DFT results

At the LAK on r²SCAN geometries level, a Ga atom (bonded to 4 O; 3.90 Å from the defect) at an O vacancy holding one H (charge -1; as H on metal; the missing O was bonded to 1 In and 2 Zn; nearest metals In at 1.7 Å, Zn at 1.8 Å, Zn at 1.9 Å, Zn at 2.5 Å and Zn at 3.2 Å) in underdense amorphous InGaZnO$_{4}$ of density 5.24 g/cm³ (remark: such values missed their lab check; a learned potential made the glass; metals trap two of the electrons, and in HSE06 such forms are almost never as stable as charge +1; the sign means little, as η is near 1) shows a C_Q (e²qQ/h) of ⁷¹Ga of 15.2 MHz.